Simulation summary

Crystal, System, Theory, Remark, Initial-state O 1s binding-energy shift (relative to its element's mean in the defect-free film) [eV], Initial-state O 1s binding-energy shift (relative to the same atom without the defect) [eV]
a-InGaZnO₄, "O atom (bonded to 1 In, 1 Ga and 1 Zn; 3.29 Å from the defect) at an O vacancy (charge +2; the missing O was bonded to 1 In, 1 Ga and 2 Zn; nearest metals Zn at 1.9 Å, Ga at 2.4 Å, Zn at 2.5 Å, In at 2.6 Å and Ga at 3.4 Å)", r2SCAN meta-GGA, "not checked against measurements; a learned potential made the glass; includes a lasting rearrangement of the glass; without the cell's charged background, about 0.2 eV higher per unit of positive charge; with the core hole its sign may differ", 0.18, 0.00